| Compound | Space group | Method | Result |
|---|---|---|---|
| Sr$_{2}$FeCrO$_{6}$ | P1, No. 1 | HSE06 | computed electronic band gap 1.54 eV |
| Fe$_{6}$IrSi | P4/mmm, No. 123 | r2SCAN | optical absorption per unit volume of a small spherical particle in water between 400 and 700 nm 15 μm²/μm³; optical absorption per unit volume of a small spherical particle in water between 700 and 1350 nm 4.3 μm²/μm³ |
| ZrNiAl$_{3}$ | P2$_{1}$/m, No. 11 | r2SCAN | Bader volume averaged over Zr sites 16.9 Å^3; Bader volume averaged over Ni sites 26.3 Å^3; Bader volume averaged over Al sites 12.0 Å^3 |
| CaAg2Al2 | P4/nmm | r2SCAN | resistivity–mean free path product along the worst axis 20.5 ×10⁻¹⁶ Ω m² |
| Ba$_{7}$Ca$_{5}$ | C2/m, No. 12 | r2SCAN | Ca–Ca nearest-neighbor distance 3.93 Å; shortest Ba–Ca distance 4.11 Å; Ba–Ba nearest-neighbor distance 4.16 Å |
| TiIr$_{3}$Ga$_{2}$ | Cmmm, No. 65 | r2SCAN | Ga 4p PDOS per atom integrated over occupied states 2.3; DOS-weighted average of E − E$_{F}$ over occupied Ga 4p states -5.35 eV |
| AuAl | P21/m | r2SCAN | elastic constant C$_{46}$ -0.5 GPa |
| CeBS$_{3}$ (cerium(III) thioborate) | Pna2$_{1}$, No. 33 | r2SCAN shifted to the HSE06 gap | refractive index for 589 nm light polarised parallel to the a-axis 2.27; refractive index n$_{b}$ at 589 nm 2.34; refractive index for 589 nm light polarised parallel to the c-axis 2.33 |